{"compound": "amorphous SiO2 surface with an OH density of 4.1 nm⁻²", "system": "RuO4 adsorbed on a full inhibitor layer of butylphosphonic acid (bound by BuPO3H2 + OH* → PC4H10O3* + H2O; 3.4 per nm²), less one molecule per cell,, 1.45 nm² surface unit cell", "method": "transition-state theory on rev-vdW-DF2//r2SCAN+rVV10", "remark": "not checked against measurements; one patch of a glass that a learned potential made; the slab has a lower form; with estimated vibrations", "Arrhenius Ea for molecular desorption at 250 °C [eV]": 0.34, "log10 of the molecular desorption rate constant in s⁻¹ at 150 °C": 11.3, "log10 of the molecular desorption rate constant in s⁻¹ at 250 °C": 12.1, "log10 of the molecular desorption rate constant in s⁻¹ at 350 °C": 12.6}